Within MACE-MPA-0 (machine-learned potential), Ga1 Ge2 In2 Sc1 Te6 in C2, No. 5 (remark: doubtful: the cell and its end members may not have kept one structure) is found to have an excess enthalpy over a mechanical mixture of Imm2 InGeGaTe₃ and Imm2 InGeScTe₃ of -2.422 meV atom⁻¹.